Computed values

monoclinic (P21/c) Hf0.5Zr0.5O2 with N on 3.12% of the anion sites and compensating vacancies on 1.56% of the O sites, clamped to the polar phase's (111) plane at 0% biaxial strain, in its own lowest orientation, one quasi-random Hf16Zr16O61N2 cell by r2SCAN+rVV10 (remark: the monoclinic phase is strongly distorted) -> mean Z* of Hf 5.20 e, mean Z* of Zr 5.28 e, mean Z* of O -2.64 e, mean Z* of N -3.16 e